Simulation summary

α-cristobalite SiO2(101) with 4.9 single silanols per nm², band of the Mo-O stretch of O bonded to Mo (one mode per cell) at the reacting site before the step O-MoOCl3* + H2O → O-MoOCl2(OH)* + HCl (earlier: MoOCl4 binds at O-H and loses Cl as HCl), 1.6 nm² cell
functional: GGA-PBEsol
mean internuclear distance r of the bonds taking part in the stretch: 1.658 Å